Simulation summary

GGA-PBEsol run on Si4C3Ge in P-43m, under biaxial strain of +3% in the (001) plane, other dimensions fixed finished: energy difference ΔE with respect to the unstrained lattice = 25.24 meV atom⁻¹, average of the two in-plane principal stresses (tension taken as positive) = 10.10 GPa
r²SCAN run on TiSiC2 in P-4m2, uniaxial strain ∥ [001]: -2% finished: a-axis lattice constant = 3.203 angstrom, c lattice constant = 9.073 angstrom, crystallographic density Dx = 3.567 g/cm^3, mean nearest-neighbour (NN) spacing = 1.941 angstrom, shortest C–neighbor distance in the first coordination shell = 1.899 angstrom, maximum first-shell bond length around carbon = 2.031 angstrom
HSE12 run on RuSbAs in Pmn21, in the NiSbAs lattice finished: density of states N(E) averaged over approximately EF ± 0.2 eV = 0.493 states/eV per atom
GGA-PBEsol run on ScPd2Ag in P4/mmm finished: Debye characteristic temperature from elastic data = 339.5 K
MN12-SX run on Sr4Sb2O in I4mm finished: calculated energy band gap = 1.65 eV
EAM (force field) run on PtPd in P-6m2 finished: volume per atom = 14.9 A^3/atom
r²SCAN run on Ta2NbMo3 in R-3m finished: out-of-plane (c-axis) ρλ product = 13.09 10⁻¹⁶ Ω m²
GGA-PBEsol run on CsRb3TeHI in Imm2 finished: me* = 0.42 m0